intermetallic Pd₃AuAl₂ (#11), recoil-free γ-ray resonance absorption by gold-197 by r²SCAN → gold quadrupole splitting Δ -1.38 mm/s, electric field gradient (EFG) V_zz at gold nuclei -12.8 ×10²¹ V/m², gold electric field gradient (EFG) asymmetry parameter 0.32